First-principles data

With r2SCAN+rVV10, we obtain for La6AsSe3S2 (C2/m) a width of hyperbolic range of 0.00 eV and a mean interband ε2 from 800 to 2500 nm of 12. Calculations on Ca2AuGa5 (Cmcm) with r2SCAN yield a width of hyperbolic range of 0.00 eV and a mean interband ε2 from 800 to 2500 nm of 44.